* Au(111) surface carrying 4.6 adsorbed oxygen atoms per nm², with no termination before adsorption, A = 0.87 nm² per surface cell: r2SCAN+rVV10 (remark: a rebuilt layer, which a real surface needn't reach; this method missed its lab check on level shifts) surface work function 5.84 eV, ΔΦ relative to the unmodified surface 0.57 eV
* Ru (space group P63/mmc), free-standing 0.68 nm thick (11-20) film, 5 atomic layers, with 5 F atoms/nm² adsorbed in an ordered layer on the top face: PBEsol on rescaled r2SCAN geometries (remark: this method missed its lab check on elements' work functions) electron work function W, mean of the top and bottom sides 5.13 eV
* OsAl (space group Pm-3m), freestanding 1.17-nm-diameter nanowire oriented along the [100] direction, 24 atoms/cell, cell formula Al12Os12: r2SCAN (remark: this method missed its lab check on elements' work functions; magnetic here, unlike the bulk, perhaps spuriously) WF 4.73 eV
* Pd2Al3 (space group P-3m1), freestanding 0.63-nm-diameter nanowire oriented along the [0001] direction, 10 atoms/cell, cell formula Al6Pd4: r2SCAN (remark: this method missed its lab check on elements' work functions; counted from a Fermi level inside its gap) WF 4.41 eV
* PtSi (space group Pnma), free-standing 0.95 nm diameter [001] nanowire, 28 atoms per repeat, as Pt14Si14: PBEsol on rescaled r2SCAN geometries (remark: this method missed its lab check on elements' work functions; partly reconstructed from the ideal cut; counted from a Fermi level inside its gap) WF 4.67 eV
* adlayer of Cp on Al-terminated Ni2Al3(10-11), lateral cell area: 1.93 nm²: rev-vdW-DF2 Φ(θ = 2.1 nm⁻²) 3.73 eV, average QTAIM (Bader) charge per adsorbate at 2.1 nm⁻² -1.34 e, Φ(θ = 2.6 nm⁻²) 3.81 eV, average QTAIM (Bader) charge per adsorbate at 2.6 nm⁻² -1.23 e, Φ(θ = 3.1 nm⁻²) 3.77 eV, average QTAIM (Bader) charge per adsorbate at 3.1 nm⁻² -0.96 e
* an adlayer of NO on Rh(100), 1.16 nm² cell: rev-vdW-DF2 (remark: a forced packing, past saturation) Φ(θ = 14.6 nm⁻²) 5.98 eV, average QTAIM (Bader) charge per adsorbate at 14.6 nm⁻² -0.31 e
* TaN (space group Fm-3m), free-standing 2.92 nm thick (111) film, 23 atomic layers, both faces Ta-terminated: r2SCAN (remark: this method missed its lab check on elements' work functions) WF 4.98 eV